{"formula": "trigonal Ba2YSe3", "sg": "P-3m1", "xc": "r2SCAN+rVV10", "mean Bader effective charge QB of Ba [e]": 1.33, "mean Bader effective charge QB of Y [e]": 1.82, "mean Bader effective charge QB of Se [e]": -1.50}
{"formula": "tetragonal CuInTeO6", "sg": "P4_2nm", "xc": "r²SCAN", "mean Bader effective charge QB of Cu [e]": 1.53, "mean Bader effective charge QB of In [e]": 2.06, "mean Bader effective charge QB of Te [e]": 3.43, "mean Bader effective charge QB of O [e]": -1.17}
{"formula": "orthorhombic Cs2Zn(N3)4", "sg": "Pca2_1", "xc": "r²SCAN", "mean Bader effective charge QB of Cs [e]": 0.90, "mean Bader effective charge QB of Zn [e]": 1.30, "mean Bader effective charge QB of N [e]": -0.26}
{"formula": "tetragonal Y2Ni4SbAs3", "sg": "P-4m2", "xc": "r²SCAN", "mean Bader effective charge QB of Y [e]": 1.75, "mean Bader effective charge QB of Ni [e]": -0.30, "mean Bader effective charge QB of Sb [e]": -0.06, "mean Bader effective charge QB of As [e]": -0.74}
{"formula": "tetragonal Mn2Co2RhIrAl2", "sg": "P-4m2", "xc": "r²SCAN", "mean Bader effective charge QB of Mn [e]": 0.71, "mean Bader effective charge QB of Co [e]": -0.54, "mean Bader effective charge QB of Rh [e]": -1.91, "mean Bader effective charge QB of Ir [e]": -2.42, "mean Bader effective charge QB of Al [e]": 1.99}
{"formula": "Ca3Pt4Cd8", "sg": "Fm-3m", "xc": "r²SCAN", "mean Bader effective charge QB of Ca [e]": 1.40, "mean Bader effective charge QB of Pt [e]": -1.31, "mean Bader effective charge QB of Cd [e]": 0.13}
{"formula": "Rb2CuHgBr5", "sg": "Cmc21", "xc": "r2SCAN+rVV10", "mean Bader effective charge QB of Rb [e]": 0.84, "mean Bader effective charge QB of Cu [e]": 0.53, "mean Bader effective charge QB of Hg [e]": 0.75, "mean Bader effective charge QB of Br [e]": -0.59}
{"formula": "tetragonal RhAu3Zn4", "sg": "P4/mmm", "xc": "r²SCAN", "mean Bader effective charge QB of Rh [e]": -0.52, "mean Bader effective charge QB of Au [e]": -0.60, "mean Bader effective charge QB of Zn [e]": 0.58}
{"formula": "tetragonal MgCu4Sb2", "sg": "P4_2/mnm", "xc": "r²SCAN", "mean Bader effective charge QB of Mg [e]": 1.60, "mean Bader effective charge QB of Cu [e]": -0.08, "mean Bader effective charge QB of Sb [e]": -0.63}
{"formula": "TlNiSO4", "sg": "P21/m", "xc": "r2SCAN+U", "mean Bader effective charge QB of Tl [e]": 0.71, "mean Bader effective charge QB of Ni [e]": 0.86, "mean Bader effective charge QB of S [e]": 4.07, "mean Bader effective charge QB of O [e]": -1.41}
{"formula": "monoclinic BaVSe3", "sg": "P2_1/m", "xc": "r2SCAN+rVV10", "mean Bader effective charge QB of Ba [e]": 1.50, "mean Bader effective charge QB of V [e]": 1.40, "mean Bader effective charge QB of Se [e]": -0.97}
{"formula": "CaNi2H6", "sg": "P6/mmm", "xc": "r²SCAN", "mean Bader effective charge QB of Ca [e]": 1.53, "mean Bader effective charge QB of Ni [e]": 0.29, "mean Bader effective charge QB of H [e]": -0.35}
{"formula": "beta-Ca3N2", "xc": "r²SCAN", "mean Bader effective charge QB of Ca [e]": 1.38, "mean Bader effective charge QB of N [e]": -2.07}
{"formula": "CsSnI2Br perovskite", "sg": "P4/mmm", "xc": "r2SCAN+rVV10", "mean Bader effective charge QB of Cs [e]": 0.87, "mean Bader effective charge QB of Sn [e]": 1.04, "mean Bader effective charge QB of I [e]": -0.61, "mean Bader effective charge QB of Br [e]": -0.69}
{"formula": "cubic CaCu3Sn4O12", "sg": "Im-3", "xc": "r²SCAN", "mean Bader effective charge QB of Ca [e]": 1.62, "mean Bader effective charge QB of Cu [e]": 1.19, "mean Bader effective charge QB of Sn [e]": 2.60, "mean Bader effective charge QB of O [e]": -1.30}
{"formula": "triclinic BaLaF6", "sg": "P-1", "xc": "r²SCAN", "mean Bader effective charge QB of Ba [e]": 1.75, "mean Bader effective charge QB of La [e]": 2.39, "mean Bader effective charge QB of F [e]": -0.69}
{"formula": "orthorhombic Sm3Co6Sn5", "sg": "Immm", "xc": "r²SCAN", "mean Bader effective charge QB of Sm [e]": 1.46, "mean Bader effective charge QB of Co [e]": -0.34, "mean Bader effective charge QB of Sn [e]": -0.47}
{"formula": "monoclinic Cr3RhP4", "sg": "Pm", "xc": "r²SCAN", "mean Bader effective charge QB of Cr [e]": 0.99, "mean Bader effective charge QB of Rh [e]": -0.06, "mean Bader effective charge QB of P [e]": -0.73}
{"formula": "Eu5Sn3S12", "sg": "Pmc21", "xc": "r²SCAN", "mean Bader effective charge QB of Eu [e]": 1.69, "mean Bader effective charge QB of Sn [e]": 1.67, "mean Bader effective charge QB of S [e]": -1.12}
{"formula": "orthorhombic PdAu2Zn8", "sg": "Imm2", "xc": "r²SCAN", "mean Bader effective charge QB of Pd [e]": -0.75, "mean Bader effective charge QB of Au [e]": -0.92, "mean Bader effective charge QB of Zn [e]": 0.32}
{"formula": "rhombohedral Co3Cu", "sg": "R-3m", "xc": "r²SCAN", "mean Bader effective charge QB of Co [e]": 0.02, "mean Bader effective charge QB of Cu [e]": -0.05}
{"formula": "monoclinic Ag2Sn3I8", "sg": "C2/m", "xc": "r2SCAN+rVV10", "mean Bader effective charge QB of Ag [e]": 0.32, "mean Bader effective charge QB of Sn [e]": 0.97, "mean Bader effective charge QB of I [e]": -0.44}
{"formula": "Sr6N3H2Cl", "sg": "P-3m1", "xc": "r²SCAN", "mean Bader effective charge QB of Sr [e]": 1.41, "mean Bader effective charge QB of N [e]": -2.00, "mean Bader effective charge QB of H [e]": -0.80, "mean Bader effective charge QB of Cl [e]": -0.86}
{"formula": "monoclinic TiW4", "sg": "C2/m", "xc": "r²SCAN", "mean Bader effective charge QB of Ti [e]": 1.21, "mean Bader effective charge QB of W [e]": -0.30}